Simulation summary

TaRu(101) (P4/mmm) deposited on zirconium silicate (110) (I4₁/amd); r2SCAN+rVV10 (remark: this method failed a lab check: work of separation); interface separation energy: 1.86 J/m²
magnesium germanium phosphide (101) (I4̄2d)/silver gallium selenide (101) (I4̄2d) heterointerface, coincidence cell 3; r2SCAN+rVV10 (remark: this method missed its lab check); valence band offset of MgGeP₂ with respect to AgGaSe₂: -0.21 eV; conduction band offset of MgGeP₂ with respect to AgGaSe₂: 0.65 eV
MgY/diamond(100) interface; DFT-r2SCAN; interface energy: 1.76 J/m²
tantalum hemicarbide (101̄0) (P3̄m1) deposited on bismuth niobate (110) (Pnna); r2SCAN+rVV10 (remark: this method failed a lab check: work of separation); interface separation energy: 3.84 J/m²
ReAg₂Cl₆ (2L); r2SCAN+rVV10; separation work: 0.24 J/m²; shear-mode force constant per unit area: 18.6 GPa/nm; gap between the layers' outermost nuclei: 2.780 angstrom
lanthanum aluminate (110) (Pm3̄m) deposited on cobalt disilicide (110) (Fm3̄m); r2SCAN+rVV10 (remark: an idealized interface; this method failed its lab check); inverse interfacial capacitance density including ionic relaxation: 0.7 m²/F; extra SiO₂-equivalent thickness with electronic and lattice screening: 0.2 angstrom
Ca₃Ti₂O₇(100) (Cmc2₁) deposited on beryllium telluride (100) (F4̄3m); r2SCAN+rVV10; interface separation energy: 1.64 J/m²; closest atomic contact across the interface: 1.50 angstrom; interfacial dipole: -3.55 eV
lead(111) bonded to B-ended ditantalum boride (001); r2SCAN+rVV10; work of interfacial separation per unit area: 1.62 J/m²; adhesion work (no more than twice the surface energy of the metal): 0.93 J/m²; contact angle: 0 degrees; metal–substrate distance: 2.15 angstrom
AgYTe₂(001) (P4̄2₁m) covered by ditantalum nitride (101̄0) (P3̄1m); r2SCAN+rVV10 with HSE06 band edges (remark: this method failed a lab check: a barrier's change between two metals on one substrate); barrier height Φ_Bn: 0.31 eV; barrier height Φ_Bp: 1.13 eV
diruthenium phosphide/4H-SiC(0001) interface; r2SCAN with HSE06 band edges (remark: this method failed its lab check); barrier height Φ_Bn: 1.35 eV; barrier height Φ_Bp: 1.78 eV
iron(110) bonded to scandium oxide (110); r2SCAN+rVV10 with HSE06 band edges; barrier height Φ_Bn: 1.98 eV
SrAu₂O₄(112) (I4₁/a) covered by HfRu(110) (Pm3̄m); r2SCAN+rVV10 with HSE06 band edges (remark: this method failed a lab check: a barrier's change between two metals on one substrate); barrier height Φ_Bn: 2.05 eV; barrier height Φ_Bp: 1.08 eV